* amorphous AlOF, reaction Al(C2H5)2* + F* + C2H6(g) → Al(C2H5)3* + HF(g) at a top Al atom (originally bonded to 4 F and 2 O), 1.39 nm² supercell with the surface rebuilt: rev-vdW-DF2//r2SCAN+rVV10 (remark: not checked against measurements; a state may be metastable; one site of one small amorphous model) reaction energy of the ligand's uptake 3.94 eV
* alpha-AlF$_3$ (01-12), 5-fold coordinated site, reaction Al* + F* + HI(g) → AlI* + HF(g) at a top Al atom (originally bonded to 5 F), 1.92 nm² supercell: r2SCAN+rVV10 (remark: not checked against measurements; a state may be metastable) reaction energy of the ligand's uptake 1.05 eV